a-Ga-Zn-O (cation ratio Ga:Zn = 2:1), Ga atom (bonded to 4 O at 1.80 to 1.88 Å), defect-free, quenched sample 8 by HSE06 on r2SCAN geometries (remark: such values missed their lab check; a learned potential made the glass) → NQCC C_Q for Ga-71 -19.2 MHz
a-In-Ga-O (cation ratio In:Ga = 1:5), Ga atom (bonded to 4 O; 2.66 Å from the defect) at an O vacancy holding one H (charge +1; as H on metal; the missing O was bonded to 4 Ga; nearest metals Ga at 1.9 Å, Ga at 2.1 Å, Ga at 2.5 Å, Ga at 2.7 Å and Ga at 3.0 Å) by r2SCAN (remark: such values missed their lab check; a learned potential made the glass; the structure isn't a minimum in HSE06; includes a lasting rearrangement of the glass) → NQCC C_Q for Ga-71 -12.9 MHz, EFG tensor asymmetry 0.73
amorphous Ga2O3, Ga atom (bonded to 4 O; 2.62 Å from the defect) at an O vacancy holding one H (charge +1; as H on metal; the missing O was bonded to 3 Ga; nearest metals Ga at 1.9 Å, Ga at 2.2 Å, Ga at 2.6 Å, Ga at 2.7 Å and Ga at 2.9 Å) by r2SCAN (remark: such values missed their lab check; a learned potential made the glass) → NQCC C_Q for Ga-71 27.8 MHz, EFG tensor asymmetry 0.70
amorphous InGaZnO4 (cooled at 3 K/ps), Ga atom (bonded to 4 O; 3.43 Å from the defect) at an O vacancy holding one H (charge -1; as H on metal; the missing O was bonded to 2 In and 2 Zn; nearest metals In at 1.7 Å, Zn at 1.9 Å, In at 2.1 Å, Zn at 2.4 Å and Ga at 3.4 Å) by HSE06 on r2SCAN geometries (remark: such values missed their lab check; a learned potential made the glass; it may ionize in a larger cell; metals trap two of the electrons, and in HSE06 such forms are almost never as stable as charge +1) → NQCC C_Q for Ga-71 -18.5 MHz